First-principles data

r²SCAN predicts that neutral F at an interstitial site in tetragonal RbPb2Br5 (space group I4/mcm, tetragonal) (32-atom supercell) has a maximum host-atom displacement of 0.874 Å.